Simulation summary

SevenNet-l3i5 (machine-learned potential) run on Ti2Cr [Cmcm], -1.5% biaxial strain in the (001) plane, other dimensions held finished: elastic strain energy = 8.046 meV/atom, mean in-plane stress σ_∥ (positive = tensile) = -6.021 GPa
r2SCAN run on KInW2O8 [P-3m1] finished: min. optical phonon freq. at Γ (imag. as negative) = 37.62 cm⁻¹, ε_∞ (isotropic average) = 2.820, n_∞ (orientational average) = 1.679, optical anisotropy Δn (n_e − n_o) = -0.035